First-principles data

| compound | symmetry | case | theory | remark | calculated band gap [eV] | measured |
|---|---|---|---|---|---|---|
| NiPd4In | Cmmm | - | PBEsol+DMFT | - | 0.00 | - |
| Sr3MoO6 | C2/m | [010] axis strained uniaxially by -2.25% | B3LYP | - | 4.03 | - |
| Cu2ZnGeSTe3 | Aem2 | - | HSE12 | - | 0.45 | - |
| Fe2Pd4SeS3 | Cm | - | HSE06 | doubtful: the run may have ended in a false, metastable or unconverged electronic or spin state | 0.00 | - |
| Cs2PoBr6 | Fm-3m | - | HSE06 | - | 3.10 | - |
| Cd3Hg3Se2Te4 | Cm | - | HSE06 | - | 0.62 | - |
| Mn3Cr5Fe3Si5 | R3m | (0001) biaxial strain, ε = -1.5% | r2SCAN | doubtful | 0.00 | - |
| magnesium bromide | I-42d | - | GW (G0W0 from r2SCAN) | - | 7.15 | MgBr2 (P-3m1): band gap 8.2 eV |